Computed values

| Formula | Symmetry | Case | Functional | Energy per atom referenced to the P3m1 structure [meV per atom] |
|---|---|---|---|---|
| wurtzite MgS | - | starting prototype: wurtzite | r2SCAN+D4 | -6.62 |
| beta-HgS | F-43m | - | DFT-r2SCAN | -1.45 |